Compound; Space group; System; Functional; Remark; Result
Ga2Te5; Cmc2_1; -; r2SCAN+rVV10; doubtful: two programs disagree under rev-vdW-DF2; me* 0.30 mₑ
alpha-WP2; -; silver dopant on a tungsten site, 16.7% Ag; DFT-HSE06; -; near-Fermi-level density of states (DOS, window half-width ≈ 0.4 eV) 0.219 states/eV per atom
PdBaO3(11-20) surface; P6_3mc; 11.3 Å film; vdW-DF-cx; -; ionization energy 4.38 eV
ordered Ta0.5Nb0.5WSe4; P3m1; neutral selenium monovacancy (site 1 of 8), 36-atom cell; OFR2; -; near-Fermi-level density of states (DOS, window half-width ≈ 0.4 eV) 0.306 states/eV per atom
AgRbO2(100) surface; Cmcm; 4.6 Å film; DFT-HSE06; -; surface energy per unit area 0.14 J m-2
L12 Pt3Mn; Pm-3m; iridium dopant on a platinum site, 1 in 24; DFT-r2SCAN; doubtful; total spin moment per cell 35.43 μ_B
ordered Ba0.5Sr0.25Ca0.25; F-43m; neutral barium-on-strontium antisite defect, 32-atom cell; SG4; -; near-Fermi-level density of states (DOS, window half-width ≈ 0.4 eV) 1.414 states/eV per atom
Cs2GeSeTe(010) surface; P2_1/m; 8.8 Å film; DFT-HSE06; -; calculated band-gap energy 1.47 eV
Fe3TiTa2As3; Amm2; -; PET-OMat-S (machine-learned potential); -; "Hill shear modulus 74.55 GPa; Young's modulus (Voigt–Reuss–Hill average) 197.7 GPa; maximum zone-centre vibrational frequency of the computational cell 302.3 cm^-1; ΔH_mix relative to TiFeAs (P-62m) and TaFeAs (P-62m) -7.581 meV/atom; ν (Hill average) 0.326; isotropic aggregate VP 5.205 km/s"
CrMo2WN4; P3m1; carbon dopant on a nitrogen site (site 5 of 8), 4.17% C; DFT-r2SCAN; doubtful: the average over energy may be far from the value at the Fermi level itself, and can even change the other way; near-Fermi-level density of states (DOS, window half-width ≈ 0.4 eV) 0.443 states/eV per atom
Zr2HfNbSi4Bi4; I4mm; -; DFT-r2SCAN; -; "mass density 9.261 g/cc; mean nearest-neighbor separation 2.796 Å; cell length a 5.377 Å; cell length c 17.39 Å; mean bond length at the Nb site for 9-fold coordination 2.891 Å; mean bond length at the Hf site for 9-fold coordination 2.920 Å"
InZn2Mg5; Fmmm; gold dopant on an indium site, 1 in 4; DFT-r2SCAN; -; near-Fermi-level density of states (DOS, window half-width ≈ 0.4 eV) 0.335 states/eV per atom
TiV5; Cmmm; (100) surface, 8.6 Å film; DFT-HSE06; -; work function Φ 4.94 eV
CuCa2N2; I4/mmm; cadmium dopant on a copper site, 1 in 9; optB88-vdW; -; near-Fermi-level density of states (DOS, window half-width ≈ 0.4 eV) 0.578 states/eV per atom
low cristobalite (SiO2); -; neutral native silicon interstitial, 24-atom cell; DD-r2SCANH; -; calculated E_LUMO − E_HOMO 4.726 eV
RhZnF6(10-10) surface; R-3; 4.3 Å film; DFT-r2SCAN; -; largest local spin magnetic moment μ_spin 0.726 μ_B